Y6ScGaN8 (R-3m) | PET-OMAD-S (machine-learned potential) | bulk elastic modulus 170 GPa
Fe (Fm-3m) | DFT-PBE (remark: doubtful) | bulk elastic modulus 284 GPa; vs measured: Fe (Im-3m): bulk modulus = 160 GPa (approximate)